According to TASK, the H-decorated N_O defect in the near-interface region of a-Al$_2$O$_3$ on bixbyite In$_2$O$_3$(001) (in bixbyite In$_2$O$_3$, 2.5 Å from interface 1) (remark: one site in one model; a metastable level in HSE06; the passivant doesn't stay bonded at the defect; includes a wider rearrangement of the stack; an unsure charge correction; its depth differs with its charge; the same calculation in HSE06 missed its lab check) has a transition level above valence band of bixbyite In2O3 (+5/+4) of 1.56 eV and a transition level above valence band of bixbyite In2O3 (+4/+3) of 1.54 eV.